Simulation summary

Calculations on NbBSe (space group R-3m, rhombohedral) with r2SCAN+D3(BJ) yield a formation energy of -0.9 eV per atom.
With GGA-PBEsol, we obtain for FeCo4Pt (space group P6/mmm) a formation energy of 0.0 eV per atom.
Calculations on Ag2HgI4 (space group I-42m) with HSE yield a formation energy of -0.5 eV per atom.
Calculations on Ba2IrZn6 (space group P-3m1) with BLYP (remark: doubtful: it includes the strain energy of another functional's geometry) yield a formation energy of -0.3 eV per atom.